* pyrite-type MgO2, (110) plane strained biaxially by -0.5%: LDA energy relative to the unstrained cell 0.563 meV/atom, mean in-plane stress, positive in tension -1.539 GPa
* ScAlO3 (C2/m), (001) plane strained biaxially by -2.25%: PET-OMAD-S (machine-learned potential) energy relative to the unstrained cell 11.31 meV/atom, mean in-plane stress, positive in tension -8.037 GPa
* ZnO (P4/mmm), -1.2% biaxial strain in the (001) plane: rVV10 energy relative to the unstrained cell 6.564 meV/atom, mean in-plane stress, positive in tension -6.318 GPa
* ordered Cd0.25Hg0.25Zn0.5Te (Cm), uniaxial strain ε = +3% along [010]: Stillinger-Weber (force field) energy relative to the unstrained cell 4.904 meV/atom, uniaxial stress, positive in tension 1.698 GPa
* Sb2SeTe2, sheet, +2.25% biaxial strain in its plane: PET-OMat-S (machine-learned potential) energy relative to the unstrained cell 6.820 meV/atom, mean in-plane stress, positive in tension 1.477 N/m
* In2AlP3 (P3m1), +1.6% uniaxial strain along [0001]: GFN1-xTB (tight binding) energy relative to the unstrained cell 1.817 meV/atom, uniaxial stress, positive in tension 1.516 GPa
* ε-Ag2V4O11, +3% axial strain along [001] at fixed cross-section: MACE-MPA-0 (machine-learned potential) energy relative to the unstrained cell 3.187 meV/atom, uniaxial stress, positive in tension 2.587 GPa
* LiFeP2O7 (P21), -3% biaxial strain in the (001) plane: CHGNet 0.3.0 (machine-learned potential) energy relative to the unstrained cell 5.742 meV/atom, mean in-plane stress, positive in tension -2.541 GPa
* Zn3PbSn2P6 (P-4m2), (100) plane strained biaxially by -1.2%: SevenNet-l3i5 (machine-learned potential) energy relative to the unstrained cell 2.443 meV/atom, mean in-plane stress, positive in tension -1.373 GPa
* elpasolite Cs2LiYCl6 (Fm-3m), -2.4% uniaxial strain along [001]: PBE energy relative to the unstrained cell 0.924 meV/atom, uniaxial stress, positive in tension -0.408 GPa
* 8H-ZnS (P63mc), -2% biaxial strain in the (0001) plane: PET-OMAD-S (machine-learned potential) energy relative to the unstrained cell 7.694 meV/atom, mean in-plane stress, positive in tension -3.284 GPa
* MgGeN2 (P3m1), (0001) plane strained biaxially by +1%: LDA energy relative to the unstrained cell 2.350 meV/atom, mean in-plane stress, positive in tension 3.179 GPa
* CrB4 (Immm), (010) plane strained biaxially by +2%: PET-OMAD-S (machine-learned potential) energy relative to the unstrained cell 13.05 meV/atom, mean in-plane stress, positive in tension 14.04 GPa
* LaNbSe4 (I4_1/a), (001)-plane biaxial strain: -3%, cell clamped out of plane: PBE energy relative to the unstrained cell 20.58 meV/atom, mean in-plane stress, positive in tension -3.906 GPa
* Mg3Zn5O8 (Pm), +0.75% shear strain between [001] and [010]: rigid-ion Morse (force field) energy relative to the unstrained cell 0.077 meV/atom, shear stress 0.280 GPa
* InGa5P3As3 (Pm), uniaxial strain ε = -3% along [100]: MACE-MPA-0 (machine-learned potential) energy relative to the unstrained cell 6.482 meV/atom, uniaxial stress, positive in tension -2.954 GPa
* Ge2SiC (Pmm2), +2% axial strain along [010] at fixed cross-section: PET-MAD-S 1.6 (machine-learned potential) (remark: doubtful: it relaxed to a cell whose proportions differ from the given one's by over 8%) energy relative to the unstrained cell 3.859 meV/atom, uniaxial stress, positive in tension 3.674 GPa
* SiO2 (I4_1/amd), (100)-plane biaxial strain: +4.5%, cell clamped out of plane: PBEsol energy relative to the unstrained cell 53.47 meV/atom, mean in-plane stress, positive in tension 20.31 GPa
* rock-salt LiCl (Fm-3m), uniaxial strain ε = +1% along [111]: PBE energy relative to the unstrained cell 0.323 meV/atom, uniaxial stress, positive in tension 0.603 GPa
* cubic LaAlO3 (Pm-3m), +0.8% biaxial strain in the (001) plane: PBEsol+D3(BJ) energy relative to the unstrained cell 1.764 meV/atom, mean in-plane stress, positive in tension 3.279 GPa
* ordered Si0.5Sn0.5 (Cm), (001) plane strained biaxially by +3%: PBEsol (remark: doubtful) energy relative to the unstrained cell 7.714 meV/atom
* Hf2Sn2Se3S5 (Cm), +1.5% shear strain between [010] and [100]: PBE+D3(BJ) energy relative to the unstrained cell 0.529 meV/atom, shear stress 0.493 GPa
* ordered InGa0.5Al0.5O3 (R3), (10-10) plane strained biaxially by +1.5%: SevenNet-0+D3(BJ) (machine-learned potential) energy relative to the unstrained cell 4.081 meV/atom, mean in-plane stress, positive in tension 3.883 GPa
* InBP2 (P-4m2), (001) plane strained biaxially by +1%: PBE+D4 energy relative to the unstrained cell 1.750 meV/atom, mean in-plane stress, positive in tension 1.630 GPa